Calculated properties

Ta2Mo (space group C2/m), Fe substituting for Mo, 1 in 12 by PBEsol → electronic density of states near the Fermi level (within about 0.4 eV) 0.814 states/eV per atom
C₃Ge₅Si₅Sn₃ (space group Pm, #6), bismuth atom occupying a germanium lattice site (site 1 of 5), sublattice concentration 1/10 by PET-MAD-S 1.6 (machine-learned potential) → energy of substitution 1.9 eV
AsBa₂GaP (space group Pmmn, #59), neutral native arsenic interstitial, 30-site supercell by PBEsol → electronic density of states near the Fermi level (within about 0.4 eV) 0.334 states/eV per atom
ordered Y₂Si₀.₇₅Ge₁.₂₅O₇ (space group P1, #1) by PBEsol → transverse acoustic velocity vT in polycrystalline form 3.531 km/s, Debye temperature derived from elastic moduli 505.3 K